Simulation summary

tetragonal ZrTi$_3$N$_4$ in I4/mmm
functional: GGA-PBEsol
heat of formation: -1.87 eV/atom

tetragonal K$_2$BaSrSb$_2$ in P$\bar{4}$m2
functional: SCAN+rVV10
heat of formation: -0.85 eV/atom